DFT results

Within r2SCAN, a 2D form of TaMoS₄ (Pmma) (1 layer) is found to have a density of states within about 0.2 eV of the Fermi level of 0.395 states/eV per atom.
A Sb_Os center in BaOsO₃ (Pm-3m) (1 in 7) was studied in PBEsol, where its density of states within about 0.4 eV of the Fermi level equals 0.587 states/eV per atom, its net spin moment of the cell equals 0.000 μB and its largest spin moment on one atom equals 0.000 μB.